When tetragonal YSi₂(001)/monoclinic Al₂O₃(100) is calculated with r2SCAN+rVV10, the shortest film–substrate distance is 2.79 Å and the interfacial dipole shift is 0.504 eV.